Crystal	Space group	Case	Theory	Remark	Result
trigonal silver subfluoride (11-20)	#164	7.2 Å slab	DFT-PBE	doubtful: it includes the strain energy of another functional's geometry	surface energy γ 0.53 J m-2
hexagonal MgAu₂Al	#194	-	DFT-PBE	-	lattice parameter a 4.412 angstrom; cell parameter along the c axis 8.714 angstrom